DFT results

r²SCAN predicts that Pd-doped Σ3 (111)[1-10] symmetric tilt grain boundary in bcc Mo (lowest-energy site, one solute atom per 0.69 nm²) has a distance between the palladium solute and its closest molybdenum neighbor of 2.80 Å, a QTAIM charge of the Pd solute of -0.80 e and a site volume of the Pd solute from Voronoi tessellation of 18.3 Å3.